Calculated properties

harmonic transition-state theory on RPBE//rev-vdW-DF2 gives the reaction Ru(PhEt)* + O* → Ru* + cyclo[C(CH2CH3)CH(O)CHCHCHCH]* on Ru(10-15) (PhEt: ethylbenzene) (remark: the barrier may be too low, as DFT didn't follow the whole path; a much lower path may exist; only an estimate, as no saddle converged) a common logarithm of the rate constant of the forward reaction in s⁻¹ per site, at 200 °C and unit coverages of -13.9, a common logarithm of the rate constant of the forward reaction in s⁻¹ per site, at 300 °C and unit coverages of -8.9, a common logarithm of the rate constant of the forward reaction in s⁻¹ per site, at 400 °C and unit coverages of -5.5 and a log10(k_rev/s⁻¹) at 300 °C, per site at unit coverages of 8.5.

harmonic transition-state theory on rev-vdW-DF2 gives the reaction Mo(N(CH3)2)4* + H* → Mo(N(CH3)2)3* + HN(CH3)2* on Mo(110) precovered with 4.6 H per nm² (cell cross-section 1.75 nm^2) (remark: this method missed its lab check on clean surfaces' barriers; may be too fast, as any rise to the separated fragments isn't counted) a common logarithm of the rate constant of the forward reaction in s⁻¹ per site, at 200 °C and unit coverages of -0.7, a common logarithm of the rate constant of the forward reaction in s⁻¹ per site, at 300 °C and unit coverages of 1.7 and a common logarithm of the rate constant of the forward reaction in s⁻¹ per site, at 400 °C and unit coverages of 3.4.